According to MACE-MPA-0 (machine-learned potential), rhombohedral chromium manganese sulfide CrMn3S6 (R-3, No. 148) (remark: without LO-TO splitting) has a top optical phonon of 281 cm⁻¹.

At the PET-OMat-S (machine-learned potential) level, tetragonal hafnium tantalum germanide Hf2TaGe2 (P4/mbm, No. 127) (remark: without LO-TO splitting) shows a top optical phonon of 268 cm⁻¹.

At the SevenNet-l3i5 (machine-learned potential) level, Co3Cu5 (P4mm) (remark: without LO-TO splitting) shows a top optical phonon of 320 cm⁻¹.

According to r2SCAN, tetragonal intermetallic LaMnAl6 (P4/mmm, No. 123) (remark: without LO-TO splitting) has a top optical phonon of 400 cm⁻¹.

According to PBEsol, orthorhombic gallium oxide Ga2O3 (Pbca, No. 61) (remark: without LO-TO splitting) has a top optical phonon of 690 cm⁻¹. As measured, Ga2O3 (β, C2/m) has a highest zone-centre phonon of 763 cm⁻¹ (298 K, Ag(10), highest Raman-active mode).

According to r2SCAN, B2 AgCd (biaxially strained by +2.25% in the (001) plane, cell otherwise fixed) (remark: without LO-TO splitting) has a top optical phonon of 115 cm⁻¹.

According to MACE-MPA-0 (machine-learned potential), tetragonal ordered Ba0.5Sr0.5TaO3 (P4/mmm, No. 123) (remark: without LO-TO splitting) has a top optical phonon of 568 cm⁻¹.

At the MACE-MPA-0 (machine-learned potential) level, BaGa2HfO6 (P4/mmm) (remark: without LO-TO splitting) shows a top optical phonon of 774 cm⁻¹.

At the LDA level, gamma-TiAl (P4/mmm, No. 123) (uniaxial [110] strain of +0.75%) (remark: without LO-TO splitting) shows a top optical phonon of 320 cm⁻¹.

According to PET-OMat-S (machine-learned potential), AgCdF3 (Pm-3m) (remark: without LO-TO splitting) has a top optical phonon of 445 cm⁻¹.

At the PBEsol level, monoclinic francium silver copper selenide FrAg2CuSe2 (C2/m, No. 12) (remark: without LO-TO splitting) shows a top optical phonon of 317 cm⁻¹.

At the HSE06 level, tetragonal intermetallic CaAuHg3 (I4mm, No. 107) (remark: without LO-TO splitting) shows a top optical phonon of 133 cm⁻¹.